{"formula": "PtSnS4", "case": "2D sheet", "xc": "WC", "EA [eV]": 4.80}
{"formula": "ordered Hf0.5Zr0.5Se3", "case": "2D sheet", "xc": "LDA+SOC", "remark": "doubtful", "EA [eV]": 5.26}
{"formula": "Bi4Te3Se3", "case": "sheet", "xc": "HSE06@PBE", "EA [eV]": 4.60}
{"formula": "HfSSe", "case": "2D sheet", "xc": "HSE06@PBE", "EA [eV]": 4.60}
{"formula": "ZrHfS2Se2", "case": "2D sheet, ε_biax = +2% in plane", "xc": "HSE03", "EA [eV]": 4.95}
{"formula": "Ga4Te2SeS", "case": "2D sheet, -2% uniaxial strain along the shortest lattice vector", "xc": "HSE06@PBE", "remark": "doubtful", "EA [eV]": 3.54}
{"formula": "ordered In0.5Ga0.5Se", "case": "2D sheet, uniaxial ΔL/L_0 = -1.6% along the in-plane direction orthogonal to a shortest lattice vector", "xc": "HSE06+D3(BJ)", "remark": "doubtful", "EA [eV]": 4.00}
{"formula": "CdI2 (cadmium(II) iodide)", "case": "2D sheet", "xc": "HSE06", "EA [eV]": 3.30}
{"formula": "ZrSe3 (zirconium triselenide)", "case": "2D sheet, ε_biax = -0.8% in plane", "xc": "optB86b-vdW", "EA [eV]": 5.11}
{"formula": "MgI2", "case": "sheet, -1.6% uniaxial strain in its plane, at right angles to a shortest lattice vector", "xc": "PBEsol", "EA [eV]": 2.81}
{"formula": "ZrSSe", "case": "2D sheet", "xc": "PBEsol", "remark": "doubtful", "EA [eV]": 5.19}
{"formula": "CrWO6", "case": "2D sheet, constrained to the WMoO6 lattice", "xc": "r2SCAN+rVV10", "remark": "doubtful", "EA [eV]": 8.31}
{"formula": "ordered Ge0.25Sn0.75O", "case": "2D sheet", "xc": "PBEsol", "remark": "doubtful", "EA [eV]": 2.91}
{"formula": "WSSe", "case": "2D sheet, ε_biax = -1.6% in plane", "xc": "PBEsol", "remark": "doubtful", "EA [eV]": 4.00}
{"formula": "ZrS2 (zirconium(IV) sulfide)", "case": "2D sheet, ε_biax = +1.5% in plane", "xc": "r2SCAN", "EA [eV]": 5.15}
{"formula": "ZrNBr (zirconium nitride bromide)", "case": "2D sheet, ε_biax = +2% in plane", "xc": "LDA", "EA [eV]": 5.11}
{"formula": "Bi2Se3 (bismuth triselenide)", "case": "2D sheet", "xc": "LDA", "EA [eV]": 5.34}
{"formula": "GeSe", "case": "sheet, +4.8% uniaxial strain along a shortest lattice vector", "xc": "PBEsol", "remark": "doubtful: the k-points may have missed a band edge, or a crossing of bands", "EA [eV]": 3.75}
{"formula": "ordered W0.5Mo0.5S2", "case": "2D sheet, constrained to the WMoSe4 lattice", "xc": "PBEsol", "EA [eV]": 4.66}
{"formula": "MoS3 (molybdenum trisulphide)", "case": "2D sheet", "xc": "PBE", "EA [eV]": 5.37}
{"formula": "ordered Sb2Se2.5S0.5", "case": "2D sheet, +1.6% in-plane uniaxial strain perpendicular to the shortest lattice vector, other dimensions fixed", "xc": "PBE0@PBE", "EA [eV]": 4.21}
{"formula": "GeBi2Te4", "case": "2D sheet", "xc": "PBE", "remark": "doubtful", "EA [eV]": 4.30}
{"formula": "GeI2", "case": "sheet", "xc": "PBE", "EA [eV]": 3.87}
{"formula": "InSb3Te6", "case": "2D sheet", "xc": "PBEsol", "remark": "doubtful", "EA [eV]": 4.88}